{"compound": "β-Si3N4", "space_group": "P63/m", "system": "Al on Si's site next to Si on N's site, charge +2, on the N site with 3 Si at 1.73 Å, atom: N with 2 Si at 1.72 to 1.73 Å and 1 Al at 1.81 Å, 1.8 Å from the defect", "method": "r2SCAN ΔSCF", "remark": "such values missed their lab check", "N 1s binding energy shift with respect to the corresponding site in the pristine bulk [eV]": 0.57, "N 1s core-level shift with respect to the site-averaged pristine bulk value [eV]": 0.67, "N 1s BE shift due to initial-state effects, relative to the same lattice site in the pristine bulk [eV]": 0.88, "final-state term of the N 1s CLS (referenced to the equivalent site in the defect-free bulk) [eV]": -0.31}
{"compound": "a-InGaZnO4 (cooling rate 270 K/ps)", "system": "O atom (bonded to 1 In, 1 Ga and 1 Zn; 2.70 Å from the defect) at an O vacancy holding one H (charge +1; as H on metal; the missing O was bonded to 1 In, 1 Ga and 2 Zn; nearest metals Ga at 1.9 Å, Zn at 2.0 Å, In at 2.1 Å, Zn at 2.6 Å and Ga at 3.5 Å)", "method": "HSE06 on r2SCAN geometries", "remark": "such values missed their lab check; a learned potential made the glass", "¹⁷O quadrupolar coupling constant C_Q [MHz]": 4.79}
{"compound": "atomic hydrogen on the nickel/silicon-terminated (111) face of NiSi precovered with silicon at 7.8 atoms/nm²", "system": "supercell area of 1.16 nm²", "method": "rev-vdW-DF2", "remark": "this method missed its lab check on clean surfaces; the surface itself rearranges", "ΔE_form, H2(g) reference [eV]": -0.28, "change in adsorbate binding energy from the clean surface (positive = weakened, negative = strengthened) [eV]": 0.33}
{"compound": "cleavage of the Ga–As bond by aqueous OH⁻ in the Ga(OH)2(H2O)-AsH2 cluster model of GaAs", "system": "1 further explicit water, etchant at 1 mol/L, hydrolysis", "method": "ωB97M-V/SMD//B3LYP-D4", "remark": "this method missed its lab check; the change with temperature is unreliable; the metal has fewer neighbors than in many solids, so may react far more easily than its film; the metal may hold too few waters; with so few waters the separated reactants lie too high, so the etchant seems too reactive; ωB97M-V's barriers on metals are below measured ones", "maximum Gibbs energy rise from the reactants or any minimum to a later transition state at 80 °C [kJ/mol]": 89.9, "log10 of the per-bond transition state theory rate in s⁻¹ at 80 °C in 1 M etchant": -0.4}
{"compound": "Re adatom on free-standing single-layer 1H-MoS2 with a 21.8° tilt boundary of 5- and 7-fold rings containing Mo-Mo bonds", "method": "HSE06+rVV10 on r2SCAN+rVV10 geometries", "remark": "the same calculation in r2SCAN+rVV10 missed its lab check; a second code binds it more weakly", "depth of the deepest binding site below the free-atom energy (positive if bound) [eV]": 6.25}
{"compound": "charge-compensated La/Ce co-doped polar orthorhombic ZrO2 (Pca2_1) with La on 6.25% and Ce on 3.12% of cation sites and vacancies on 1.56% of O sites", "system": "zero stress, single Zr29La2CeO63 SQS, single domain, axis 1 ∥ long axis, axis 3 ∥ P (fluorite reference)", "method": "DFT-LDA", "remark": "not checked against measurements", "piezoelectric coefficient d33 [pm/V]": -4.1, "piezoelectric coefficient d31 [pm/V]": 1.6, "piezoelectric coefficient d32 [pm/V]": -3.5, "piezoelectric coefficient d15 [pm/V]": -0.7, "piezoelectric coefficient d24 [pm/V]": 10.7, "d33,f piezo coefficient of a clamped thin film (c-axis direction) [pm/V]": -4.79}
{"compound": "adsorbate-free Mo (110) facet", "system": "surface Mo atom (bonded to H and 10 Mo; level with the adsorbate-free surface's top heavy atom; one of 2 alike) beside reacted HF (split into F (on Mo) and H (on Mo)), θ = 0.89 nm⁻²", "method": "r2SCAN on r2SCAN+rVV10 geometries", "remark": "other products may be lower", "atoms-in-molecules (AIM) charge on Mo in the ground state [e]": 0.13, "Bader charge of Mo with the core hole (hole charge included) [e]": -0.32}
{"compound": "SiBrN(CH3)2* → N(CH3)2* + SiBr* on the Si-terminated TiSi(210) surface (b < c < a)", "method": "harmonic transition-state theory on optB88-vdW//rev-vdW-DF2", "remark": "the same calculation in rev-vdW-DF2 missed its lab check on barriers", "log10 of the forward rate coefficient in s⁻¹ at 200 °C": 5.2, "log10 of the forward rate coefficient in s⁻¹ at 300 °C": 6.7, "log10 of the forward rate coefficient in s⁻¹ at 400 °C": 7.8, "log10 of the reverse rate constant in s⁻¹ at 300 °C, per site at unit coverages": 11.1}